DFT results

According to DFT-PBEsol, the (10-10) surface of Hf2N (P-3m1) (13.9 Å film) has a density of states within about 0.2 eV of the Fermi level of 0.948 states/eV per atom.

According to DFT-r2SCAN, the Ta4W5 (101) surface (I4/mmm, #139) (6.1 Å film) has a work function of 4.06 eV.

According to SOGGA11, Zr2RuPt3Si4 (P-4m2, #115) has a density of states within about 0.4 eV of the Fermi level of 0.348 states/eV per atom.

According to DFT-r2SCAN, Al4PAs3 (Pmn21, #31) has a lattice constant a of 3.979 Å, a lattice constant b of 15.93 Å and a lattice constant c of 5.623 Å.

According to DFT-PBEsol, a (100) film of BaCoNiP2 (about 8 Å thick) has a calculated band gap of 0.00 eV.

At the DFT-HSE06 level, a (001) film of CrAl12 (about 8 Å thick, with Zn for the outermost Al) (remark: doubtful) shows a spin polarisation near the Fermi level of 5.07 %.

At the DFT-r2SCAN level, a thin film exposing the (11-20) face of LaYO2 (about 13 Å thick (on the ordered crystal's own axes)) shows a work function of 2.35 eV.

At the DFT-r2SCAN level, Mo substituting for Au in B11 TiAu (P4/nmm) (1 in 16) shows a substitution energy of 2.00 eV.

At the DFT-r2SCAN level, Rh_W in tetragonal WO3 (P4/ncc, #130) (25% Rh) shows a lattice constant a of 5.182 Å, a lattice constant c of 7.877 Å, a mean distance from the doped site to its 5 nearest neighbours of 1.883 Å and a change in volume per atom of -2.330 %.

According to DFT-HSE06, Be2HgZnTe2Se2 (Cm) (remark: doubtful: it includes the strain energy of another functional's geometry) has an energy of mixing from Be2HgZnTe4 and Be2HgZnSe4 in the P3m1 structure of 22.48 meV/atom.

According to r²SCAN+SOC, the Sc4InBiN2 (11-20) surface (P-6m2, #187) (8.2 Å film) has a density of states within about 0.2 eV of the Fermi level of 0.621 states/eV per atom.

According to DFT-r2SCAN, a neutral In-on-Au antisite in Au2Cu3InSn6 (R-3) (24-atom cell) has a density of states within about 0.4 eV of the Fermi level of 0.370 states/eV per atom.

According to SCAN+rVV10, the KLiZnTe2 (100) surface (C2/m, #12) (12.0 Å film) has an ionization energy of 4.35 eV.

According to DFT-r2SCAN, EuOF (R-3m, #166) has a net moment of 2.00 μB/atom.

At the MS1 level, F_i⁰ in Hf2Pt2Se5Te3 (Pm, #6) (24-atom cell) shows a density of states within about 0.4 eV of the Fermi level of 0.199 states/eV per atom.

According to DFT-r2SCAN, Bi substituting for Sb in K2Pb2AsSb (P3m1) (1 in 4) has a lattice constant a of 4.467 Å, a lattice constant c of 12.51 Å, a mean distance from the doped site to its 3 nearest neighbours of 3.030 Å and a change in volume per atom of 0.580 %.

According to rev-vdW-DF2, Se_N in δ′-NbN (1 in 18) (remark: doubtful: it includes the strain energy of another functional's geometry) has a substitution energy of 6.11 eV.

According to DFT-PBEsol, CaMg5AlIn (C2/c) (remark: doubtful) has a density of states within about 0.4 eV of the Fermi level of 0.357 states/eV per atom.

At the DFT-PBEsol level, LuNiIn2 (Cmcm) shows a density of states within about 0.4 eV of the Fermi level of 0.426 states/eV per atom, a shear modulus (Hill average) of 44.67 GPa, a Young's modulus (Hill average) of 116.0 GPa, a highest zone-centre vibration of the computed cell of 208.2 cm⁻¹, a Poisson's ratio (Hill average) of 0.298 and a longitudinal speed of sound in a polycrystal of 3.960 km/s.

According to evGW@r²SCAN, C_Ge (site 3 of 3) in SnGe6Si (I-4, #82) (1 in 24) (remark: doubtful) has a calculated widest gap near the Fermi level of 0.577 eV and a calculated gap between filled and empty levels of 0.577 eV.

According to DFT-PBEsol, Va_V⁰ in VMoP2 (P-3m1, #164) (36-atom cell, from the pure elements) has a defect formation energy of 2.83 eV.

According to DFT-r2SCAN, Cu_Ag in AgCNS (Pnnm, #58) (1 in 8) has a substitution energy of -0.17 eV.

At the DFT-r2SCAN level, the TiMnSb (001) surface (Pnma, #62) (11.7 Å film) (remark: doubtful) shows a mean distance to the nearest neighbour of 2.703 Å, a distance between the film's outermost nuclei of 11.00 Å and a shortest distance between two atoms of 2.611 Å.

At the DFT-PBEsol level, v_Cu⁰ in CaCuSb (P63/mmc, #194) (24-atom cell, from the pure elements) shows a defect formation energy of 0.17 eV.

According to OFR2, Pd3Au5 (Cmmm) (remark: doubtful: it includes the strain energy of another functional's geometry) has an energy of formation of -0.08 eV/atom.

According to RS-DDH, Mo_Se⁰ (next to 2 Mo and 1 W) in WMoS2Se2 (Pmm2, #25) (24-atom cell) has a net spin moment of the cell of 2 μB and a largest spin moment on one atom of 1.830 μB.

At the r²SCAN+SOC level, CaYPt2 (Fm-3m, #225) shows a density of states within about 0.2 eV of the Fermi level of 0.433 states/eV per atom and a mean Fermi velocity of 7.835 10⁵ m/s.

At the DFT-PBEsol level, Pt3S2O2 (P4232, #208) (remark: doubtful: the cell and its end members may not have kept one structure) shows an energy of mixing from Pt3O4 and Pt3S4 in the Pm-3n structure of 237.9 meV/atom.

At the DFT-r2SCAN level, the In2CrTeO8 (010) surface (Cmmm, #65) (3.4 Å film) shows an ionization energy of 6.36 eV.

According to DFT-HSE06, Li3BrI2 (Imm2, #44) has a calculated widest gap near the Fermi level of 5.262 eV and a calculated gap between filled and empty levels of 5.262 eV.

At the DFT (LDA) level, the InAl3P4 (010) surface (Cm, #8) (7.9 Å film) (remark: doubtful: it includes the strain energy of another functional's geometry) shows a surface energy of 0.90 J/m2.

According to PET-OMAD-S (machine-learned potential), Bi_Sn (site 1 of 2) in Pd12CuSn3 (P4/mmm, #123) (1 in 6) has a substitution energy of 1.13 eV.